Simulation summary

crystal	space group	system	functional	remark	VBM depth below vacuum [eV]	lab value
GaLiS2	P3m1	(11-20) slab, 15.2 Å film	DFT (PBEsol)	-	5.78	-
InScY2N4	P4mm	(110) slab, 7.1 Å film	DFT (PBEsol)	-	3.55	-
Lu2O3	-	(0001) film, about 12 Å thick, with S for the outermost O	HSE06 hybrid DFT	-	8.03	-
MgZnO2	P3m1	(11-20) surface, 9.8 Å film	DFT (PBEsol)	-	5.76	-
ZnCdSe2	P3m1	(11-20) slab, 8.3 Å film	DFT-LDA	-	5.87	-
chalcopyrite MgGeP2	-	(110) slab, 8.2 Å film	HSE06@PBE	-	5.90	-
ZnCd2S2Se	I-4m2	(100) slab, 6.1 Å film	DFT (PBEsol)	-	5.61	-
InCdScO4	R3m	(11-20) slab, 8.5 Å film	r2SCAN meta-GGA	-	5.64	-
SnZnO3	C2/m	(100) slab, 19.0 Å film	DFT (PBE)	-	6.09	-
In3PAs2	P3m1	(11-20) slab, 4.3 Å film	DFT (PBE)	-	5.20	-
InSb-I	-	(110) slab, 6.9 Å film	HSE06 hybrid DFT	-	4.93	ionisation energy = 4.84 eV (single crystal, (110) face, 1x1 surface)
GeSb2Te4	R3m	two-dimensional crystal, 1 layer	r2SCAN meta-GGA	doubtful	4.67	-
GeSi3	P2/m	(001) slab, 20.3 Å film, hydrogen-capped	DFT (PBEsol)	-	4.32	-
SnGe2S3Se3	P31m	two-dimensional crystal, 3 layers	DFT-LDA	doubtful: the smearing may have much effect on the result	5.76	-
ZrMgSb2	R-3m	(11-20) slab, 4.0 Å film	DFT (PBEsol)	-	5.10	-
wurtzite AlP	-	(10-10) slab, 10.0 Å film	PBE+D3(BJ)	-	5.56	-